First-principles data

formula & space group & system & theory & CBM depth below vacuum [eV] \\
\hline
Ba2Cd(BO3)2 & C2/m & (20-1) surface, ending in O over B, from the bulk band edges & HSE06 hybrid DFT & 1.97 \\